First-principles data

formula  system  theory  remark  adsorption energy (negative if bound) [eV]
CF₂ adsorbed on hydroxylated wurtzite ZnO(0001) with 5.6 bridging OH per nm²  associative (non-dissociative) adsorption at 0.92 nm⁻²  r²SCAN+rVV10  not checked against measurements; the slab has an unscreened polarization field; at best metastable, as a reacted form is lower in r2SCAN+rVV10; a bond of the surface opens  -2.55
α-cristobalite SiO₂(101) with 4.9 Si-CH₃ per nm² and adsorbed HfCl₄  associative (non-dissociative) adsorption at 0.61 nm⁻²  RPBE-D3//r²SCAN+rVV10  not checked against measurements  -0.36
HCOOH on clean monoclinic HfO₂(-111)  associative (non-dissociative) adsorption at 0.76 nm⁻²  HSE06-D3//r²SCAN+rVV10  at best metastable, as a reacted form is lower in r2SCAN+rVV10  -1.66
HfCl₄ adsorbed on bare Ti-terminated TiN(111)  associative (non-dissociative) adsorption at 1.08 nm⁻²  r²SCAN+rVV10  this method missed its lab check; the program warned about an electronic state; partly dissociated, with a bond stretched by over 18%; may include a change of the slab's magnetic state; the slab's magnetism is unchecked; the slab's magnetism is probably much exaggerated; at best metastable, as a reacted form is lower in r2SCAN+rVV10  -3.92